Computed values

Ru2GeSn (P4/mmm, tetragonal) | GGA-PBEsol | compression modulus: 213 GPa
Cd3HgSb4As4 (R3m), +4.5% biaxial strain in the (0001) plane, other dimensions held | r²SCAN | N(E) within ~0.4 eV of EF: 0.346 states/eV per atom | average in-plane stress (tensile positive): 2.753 GPa